Computed values

Calculations on La2Al2O2Se3S (Pmc21) with DFT-r2SCAN (remark: without LO-TO splitting) yield a top optical phonon of 809 cm⁻¹.
Calculations on hexagonal yttrium zirconium boride YZr2B6 (P6/mmm) with r2SCAN+rVV10 yield an energy of formation of -0.93 eV per atom.
Calculations on orthorhombic barium calcium beryllium antimonide BaCaBeSb2 (Cmc2_1) ((100)-plane biaxial strain: -0.8%) with r2SCAN+D3(BJ)-ATM+SOC yield a calculated smallest direct gap of 0.498 eV.
Calculations on tetragonal intermetallic MgPt (P4/mmm) with DFT-HSE06 yield a lowest optical phonon at the zone centre (negative if imaginary) of 240.7 cm⁻¹.